At the ωB97X-D3(BJ) level, gaseous IrF6 (name: iridium hexafluoride) shows a Ir-F distance (center to ligand) of 1.833 Å, a smallest F-Ir-F angle of 90 degrees and a largest F-Ir-F angle of 180 degrees. At the ωB97X-D3(BJ) level, the reactant complex (RC) for the ligand-exchange reaction IrF6 + BCl3 → IrClF5 + BCl2F in the gas phase (multiplicity = 4) shows a Ir-F distance (bond that the reaction breaks) of 2.13 Å, a Ir-F Mayer bond order (bond that the reaction breaks) of 0.25, a B-Cl distance (bond that the reaction breaks) of 1.88 Å, a B-Cl Mayer bond order (bond that the reaction breaks) of 0.92, a Ir-Cl distance (bond that the reaction forms) of 3.78 Å and a Ir-Cl Mayer bond order (bond that the reaction forms) of 0.00.